Simulation summary

compound  system  functional  remark  O 1s binding energy shift in the initial-state approximation, relative to the O mean in the pristine film [eV]  initial-state O 1s core-level binding energy shift relative to the same atom in the defect-free structure [eV]
amorphous In-Ga oxide (In:Ga = 2:1)  O atom (bonded to 3 In and 1 Ga; 3.33 Å from the defect) at interstitial H (charge +1; as a hydroxyl; nearest metals Ga at 2.5 Å, In at 2.7 Å, In at 2.8 Å, Ga at 3.1 Å and In at 3.1 Å)  DFT (r2SCAN)  not checked against measurements; a learned potential made the glass; includes a lasting rearrangement of the glass; without the cell's charged background, about 0.2 eV higher per unit of positive charge; with the core hole its sign may differ  0.21  -0.16